First-principles data

Formula & Space group & System & Functional & Remark & ΔE$_f$ [eV] \\
\hline
BaTeI & C2/m, No. 12 & neutral vacant I site (Va$_{\mathrm{I}}$), supercell size: 30 atoms, reference: pure elements & optB88-vdW & doubtful: it includes the strain energy of another functional's geometry & 3.17 \\
AlInAsSb & P3m1, No. 156 & neutral In on the Al site (In$_{\mathrm{Al}}$), supercell size: 36 atoms, reference: pure elements & r2SCAN & - & 0.29 \\
Pd$_3$LaS$_4$ & Pm$\bar{3}$n, No. 223 & neutral S on the Pd site (S$_{\mathrm{Pd}}$), supercell size: 32 atoms, reference: pure elements & r2SCAN & - & 1.88 \\
Sc$_4$Sb$_3$Te & Cmmm, No. 65 & neutral vacant Sb site (Va$_{\mathrm{Sb}}$) (site 1 of 2), supercell size: 32 atoms, reference: pure elements & PBEsol & - & 3.20 \\
AuO & C2/c, No. 15 & neutral vacant Au site (Va$_{\mathrm{Au}}$) (next to 2 O), O-rich limit, 32-atom supercell & r2SCAN & - & 0.42 \\
Y$_6$As$_3$TeS$_2$ & C2/m, No. 12 & neutral vacant S site (Va$_{\mathrm{S}}$), supercell size: 36 atoms, reference: pure elements & PET-MAD-S 1.6 (machine-learned potential) & - & 4.69 \\
Ta5Cu4Ge4 & P-1 & neutral N interstitial, 26-atom cell, from the pure elements & SevenNet-l3i5 (machine-learned potential) & - & -2.07 \\
ScY$_3$La$_3$Se$_8$ & R$\bar{3}$m, No. 166 & neutral Y on the La site (Y$_{\mathrm{La}}$), supercell size: 30 atoms, reference: pure elements & HSE06 & doubtful: it includes the strain energy of another functional's geometry & 0.52 \\
Al$_3$InAs$_2$Sb$_2$ & Cmm2, No. 35 & neutral Sb on the In site (Sb$_{\mathrm{In}}$), supercell size: 32 atoms, reference: pure elements & PBEsol & - & 1.44 \\
ZnTiZr$_4$ & Cmmm, No. 65 & neutral vacant Zr site (Va$_{\mathrm{Zr}}$) (site 1 of 2), supercell size: 36 atoms, reference: pure elements & r2SCAN+rVV10 & - & 2.32 \\
Bi$_2$FeZr$_6$ & P31m, No. 157 & neutral vacant Zr site (Va$_{\mathrm{Zr}}$) (14-fold site), supercell size: 27 atoms, reference: pure elements & r2SCAN & - & 2.84 \\
Al$_4$Ag$_3$AuSr$_2$ & P$\bar{4}$m2, No. 115 & neutral He in an interstitial position (He$_{\mathrm{i}}$), supercell size: 30 atoms, reference: pure elements & HSE06 & doubtful: it includes the strain energy of another functional's geometry & 1.46 \\
calcium diselenite & C2/c, No. 15 & neutral vacant O site (Va$_{\mathrm{O}}$) (site 3 of 3), supercell size: 32 atoms, reference: pure elements & r2SCAN+D3(BJ)-ATM & doubtful: it includes the strain energy of another functional's geometry & 2.39 \\
AgCu3In & P-1 & neutral In-on-Cu antisite (site 4 of 4), 30-atom cell, from the pure elements & PBEsol & - & 0.36 \\
SnGeTe2 & C2 & neutral Ge vacancy (site 2 of 3), 36-atom cell, from the pure elements & SevenNet-0 (machine-learned potential) & - & 0.09 \\
cubic Yb$_4$As$_3$ & - & neutral N in an interstitial position (N$_{\mathrm{i}}$), As-rich limit, 28-atom supercell & SCAN & doubtful: it includes the strain energy of another functional's geometry & 1.53 \\
LaKGeS$_4$ & P2$_1$, No. 4 & neutral vacant La site (Va$_{\mathrm{La}}$), supercell size: 28 atoms, reference: pure elements & HSE06 & doubtful: it includes the strain energy of another functional's geometry & 9.30 \\
Bi$_3$Sn$_3$Cu$_5$Au & P3m1, No. 156 & neutral vacant Sn site (Va$_{\mathrm{Sn}}$) (site 2 of 3), supercell size: 36 atoms, reference: pure elements & MACE-MPA-0 (machine-learned potential) & - & 1.17 \\
Rh$_7$ScCa$_2$P$_3$ & I$\bar{4}$m2, No. 119 & neutral vacant Ca site (Va$_{\mathrm{Ca}}$), supercell size: 26 atoms, reference: pure elements & LDA & doubtful: it includes the strain energy of another functional's geometry & 4.51 \\
PdRu$_4$Ti$_5$ & P4/mmm, No. 123 & neutral vacant Ru site (Va$_{\mathrm{Ru}}$) (site 1 of 2), supercell size: 40 atoms, reference: pure elements & MACE-MPA-0 (machine-learned potential) & - & 2.72 \\
MnCu$_3$LiS$_4$ & P$\bar{4}$3m, No. 215 & neutral Cu on the Mn site (Cu$_{\mathrm{Mn}}$), supercell size: 36 atoms, reference: pure elements & SevenNet-0 (machine-learned potential) & - & 1.54 \\
NiAuSn4 & P4/mmm & neutral Sn-on-Au antisite, 24-atom cell, from the pure elements & r2SCAN+rVV10 & - & 1.42 \\
AlZn$_3$ & I4/mmm, No. 139 & neutral vacant Zn site (Va$_{\mathrm{Zn}}$) (site 1 of 2), Zn-rich limit, 32-atom supercell & SevenNet-l3i5 (machine-learned potential) & - & 0.18 \\
Sc$_4$Sb$_3$Se & Cmmm, No. 65 & neutral H in an interstitial position (H$_{\mathrm{i}}$), supercell size: 32 atoms, reference: pure elements & r2SCAN & - & 0.59 \\